## fluorinated β-Ga2O3 (010) surface with an F coverage of 11.6 nm⁻², reaction Ga* + F* + HCl(g) → GaCl* + HF(g) at a top Ga atom (originally bonded to 3 F and 2 O), 1.37 nm² cell
r2SCAN+rVV10 results
remark: not checked against measurements; the surface is metastable, as it has a lower form
reaction energy of the ligand's uptake: -0.38 eV

## C + Ni system (two neutral atoms in free space), lowest electronic state found, relative to the separate atoms
scalar-relativistic CCSD(T) results
remark: not checked against measurements
interaction energy (1.4 Å apart): -2.996 eV

## unmodified tungsten (110), ordered monolayer of the phosphonic acid C11H25O3P (R-PO(OH)2 → RPO3H* + ½ H2, R = undecyl), 3.54 molecules per nm², 1 per cell
rev-vdW-DF2 results
number of gauche bonds in the tails: 0 per cell
mean number of bonds to the surface: 2 per molecule
mean bond length from the molecule's O to the surface's W: 2.14 Å

## a-InGaZnO (In:Ga:Zn = 1:1:2), Ga atom (bonded to 4 O; 3.74 Å from the defect) (the higher in coupling of 2 such) at an O vacancy holding one H (charge +1; as H on metal; the missing O was bonded to 1 In and 2 Zn; nearest metals Zn at 1.8 Å, Zn at 1.9 Å, In at 2.8 Å, Zn at 2.8 Å and Zn at 3.3 Å)
HSE06 on r2SCAN geometries results
remark: such values missed their lab check; a learned potential made the glass
quadrupole coupling C_Q of ⁷¹Ga: 14.9 MHz

## the gas-phase reaction AsH2(NHMe) → AsH2 + NHMe
PBE0-D3(BJ) results
As-N distance to the leaving ligand in the reactant: 1.844 Å
total Wiberg-Mayer bond order to the leaving ligand: 0.95
relaxed force constant of the bond that breaks: 294 N/m
Bader charge on the leaving ligand in the reactant: -0.46 e
electronic dissociation energy to unrelaxed fragments: 262 kJ/mol

## diamond cubic Si (space group Fd-3m, #227), Mg interstitial, charge +2, atom: Mg with 10 Si at 2.50 to 2.78 Å, part of the defect
PBEsol ΔSCF on r2SCAN geometries results
remark: such values missed their lab check, which had only other elements; one k-point can split like atoms by about 0.3 eV; the frozen core may make Mg's shifts 10 to 20% too large; less sure, as charge may have moved towards the hole
core-level Mg 2p binding-energy shift (relative to Mg on Si's site at charge -2): 3.64 eV

## a-InGaZnO (In:Ga:Zn = 3:1:2), In atom (with a share of the trapped electrons; neighbours O at 2.09, 2.23 and 2.27 Å; nearest metal In at 2.90 Å; 3.72 Å from the defect) at interstitial H (charge -1; as a hydroxyl; nearest metals Zn at 2.3 Å, Ga at 2.4 Å, Zn at 2.7 Å, In at 2.8 Å and Ga at 2.8 Å)
LAK ΔSCF on r2SCAN geometries results
remark: not checked against measurements; a learned potential made the glass; it may ionize in a larger cell; metals trap two of the electrons, and in HSE06 such forms are almost never as stable as charge +1; includes a lasting rearrangement of the glass; without the cell's charged background, about 0.2 eV higher per unit of positive charge
core-level In 3d binding-energy shift (relative to its element's mean in the defect-free film): -0.41 eV

## fragmentation of gas-phase CH3CF=CH2 into neutral CH2CFCH2 and the atomic hydrogen anion upon electron capture, parent molecule: 2-fluoropropene
CCSD(T)//ωB97X-D3(BJ) results
remark: not checked against measurements
thermochemical threshold energy at 0 K: 3.08 eV